DFT results

| Compound | System | Method | Remark | ΔEf at the gate-electrode Fermi level, H2 molecules as reference [eV] |
|---|---|---|---|---|
| H_i in a supercell of m-HfO2(010) between TiN(001) electrode slabs | 1.7 Å from the outermost electrode layer at interface 1, areal density 9.4×10¹³ cm⁻² | HSE06 hybrid DFT | one site in one model; includes another atom's leaving its site; includes a wider rearrangement of the stack; not checked against measurements | -1.31 |